The reaction Ga(C2H5)2* → GaC2H5* + H* + C2H4(g) (β-hydride elimination; the group's β H atom goes to a surface As atom that is two bonds from its site) at a threefold atom at the trench's edge and the dimer atom that it bears (Ga-H and As-Ga(C2H5)2) on otherwise clean GaAs(001) with the β2(2×4) reconstruction (lateral cell area of 2.55 nm²) was studied in transition-state theory on RPBE//r²SCAN+rVV10 (remark: not checked against measurements), where its log₁₀ of the first-order rate constant for crossing the barrier from the start of the path, in s⁻¹, at 400 °C equals -2.6, its log₁₀ of the first-order rate constant for crossing the barrier from the start of the path, in s⁻¹, at 550 °C equals 0.2 and its log₁₀ of the first-order rate constant for crossing the barrier from the start of the path, in s⁻¹, at 700 °C equals 2.2.